Task: estimate the r²SCAN result for Ta2IrAl3 [P63/mmc].
Answer: shear modulus μ 119 GPa and elastic modulus 299 GPa

Q: What does r²SCAN give for Mn2SbAs [P-6m2]?
A: The shear modulus μ is 34 GPa and the elastic modulus is 85 GPa.

Task: estimate the r2SCAN+rVV10 result for CsRb(SH)(SeH) [P21].
Answer: shear modulus μ 5 GPa and elastic modulus 14 GPa

Task: estimate the r²SCAN result for wurtzite-stannite Cu2ZnGeS4.
Answer: shear modulus μ 37 GPa and elastic modulus 97 GPa

Q: What does r2SCAN+U+rVV10 give for CrMoO6 [P21/m]?
A: The shear modulus μ is 38 GPa and the elastic modulus is 88 GPa.

Q: What does r²SCAN give for La2Ir2O [Fd-3m]?
A: The shear modulus μ is 63 GPa and the elastic modulus is 167 GPa.

Task: estimate the r²SCAN result for AcI3 [P63/m].
Answer: shear modulus μ 11 GPa and elastic modulus 29 GPa

Task: estimate the r²SCAN result for PdPtSi2 [Pmn21].
Answer: shear modulus μ 76 GPa and elastic modulus 200 GPa